formula; case; functional; remark; result
alpha-quartz SiO2; pair made of an O interstitial and an O interstitial, charge +1, spin 1/2, about C2 symmetry, nucleus: Si with 4 O at 1.60 to 1.62 Å, 3.59 Å from the atom with the most spin, mean of 2 alike; DD-PBE0 on HSE06 geometries; -; net spin within the atom's Voronoi cell 0.000 electrons
interstitial N at the Σ5 (310)[001] symmetric tilt grain boundary in L12 Al3Sc; 1.89 solute atoms per nm²; r²SCAN; -; "closest N-Al approach 1.89 Å; closest N-Sc approach 2.22 Å; solute-induced expansion normal to the boundary (relative to the clean boundary) 0.04 Å"
2×1-reconstructed clean Si(001) surface at −3.0% biaxial in-plane strain; reaction In (adatom) + Si (top layer) → In (top layer) + Si (adatom) (an adatom's exchange into the top layer), 2.22 nm² surface cell; r²SCAN+rVV10; "not checked against measurements; its electronic state is in doubt"; ΔE to the best-site product found 0.99 eV
Ru(0001) (clean surface); "reaction [C4H9N]H* + Hf(NMe2)4 → [C4H9N]Hf(NMe2)3* + HNMe2 (Hf(NMe2)4 = tetrakis(dimethylamido)hafnium) at a full inhibitor layer of butylamine (bound by BuNH2 → C4H10N* + ½ H2; 2.5 per nm²), 1.57 nm² slab cell, gas phase at 10 Pa"; transition-state theory on rev-vdW-DF2//r²SCAN+rVV10; "not checked against measurements; an unconfirmed saddle; with estimated vibrations"; "Arrhenius activation energy for reaction from the adsorbed state (250 °C) 0.93 eV; log10 of the rate constant from the adsorbed state in s⁻¹ at 250 °C -0.4; log10 k_r (reverse reaction, k_r in s⁻¹) at 250 °C 10.0; lg of the reactive collision probability at the surface at 250 °C -12.6"
wurtzite AlN containing 27.1 at.% scandium relative to total cations; (0001) thin film, -1% epitaxial strain, one Al35Sc13N48 SQS supercell, lowest unconstrained path found for ferroelectric switching of 48 f.u.; HSE06 on r²SCAN+rVV10 geometries; -; calculated bandgap energy (at the transition state) 4.3 eV
gas-phase dissociative electron attachment e⁻ + Se(NH2)(OiPr) → Se(OiPr) + NH2⁻; -; ωB97M-V//ωB97X-D3(BJ); not checked against measurements; thermochemical threshold at 0 K 1.87 eV
gas-phase reaction Ir(EtCp)(C2H4)2 + H2 → IrH(C2H4)2 + EtCpH; -; CCSD(T)//PBE0-D3(BJ); not checked against measurements; reaction enthalpy at 298 K 202.7 kJ mol⁻¹
gaseous Ni(CO)3(SMe2)⁻; doublet, in loosely held pieces, anion of: tricarbonyl(dimethyl sulfide)nickel; ωB97X-D3(BJ); -; "Hirshfeld charge of the nickel atom -0.20 e; Ni Hirshfeld spin population 0.10"
intermediate species in the vapor-phase ligand exchange of HfCl4 with AlI3 producing HfCl3I and AlClI2; singlet, both breaking and forming bonds present; PBE0-D3(BJ)//ωB97X-D3(BJ); not checked against measurements; ΔH(298 K) relative to separated reactants -73.0 kJ mol⁻¹
an O vacancy with added H near the interface of amorphous SiO2 on amorphous InGaZnO4; 0.7 Å into the amorphous InGaZnO4 from interface 2; r²SCAN; "one site in one model; one charge is only metastable; the glass itself may hold the carrier; the passivant doesn't stay bonded at the defect; includes a wider rearrangement of the stack; its depth differs with its charge; the same calculation in HSE06 missed its lab check"; (+3/+1) charge transition level above the VBM of amorphous InGaZnO4 2.00 eV
Cu(111) (clean surface); "reaction Ru(EtCp)2 → C14H17Ru* + H* (by C-H scission; Ru(EtCp)2 = bis(ethylcyclopentadienyl)ruthenium) at a full inhibitor layer of iodoethane (bound by EtI → C2H5* + I*; 2.7 per nm²), 1.48 nm² slab cell, gas phase at 10 Pa"; transition-state theory on r²SCAN+rVV10; "not checked against measurements; assumes that the H is carried off; with estimated vibrations"; "log10 of net reaction events per site per second at 150 °C, disregarding competing reactions -11.3; log10 of net reaction events per site per second at 250 °C, disregarding competing reactions -9.3; log10 of net reaction events per site per second at 350 °C, disregarding competing reactions -7.8"
Zr-substituted wurtzite GaN (cation-site fraction 12.5%) with compensating cation vacancies (cation-site fraction 4.17%); zero external stress, random alloy modelled by one Ga40Zr6N48 SQS; LDA; not checked against measurements; "cell parameter a 3.216 Å; lattice constant c 5.122 Å"